DFT results

gas-phase oxidative addition Ru(chd)(CO)2 + GeH4 → RuH(GeH3)(chd)(CO)2, chd: 1,3-cyclohexadiene | ωB97X-D3(BJ) (remark: a species has a lower, rearranged form) | Hirshfeld charge on the Ru in the product: 0.25 e